Calculated properties

rev-vdW-DF2//r2SCAN+rVV10 gives the etch step (*Ge)(*GeH)2GeH + HF(g) → (*Ge)(*GeH)2GeF + H2(g) (HF replacing H) on Ge(110) with a single hydrogen atom chemisorbed on each first-layer germanium atom (periodic slab with a lateral area of 1.36 nm²) (remark: r2SCAN+rVV10 missed its lab check on barriers) an intrinsic activation barrier (referenced to the adsorbed reactants) of 1.28 eV, a TS energy relative to isolated reactants of 1.14 eV and an Ea,rev (from adsorbed products) of 1.64 eV.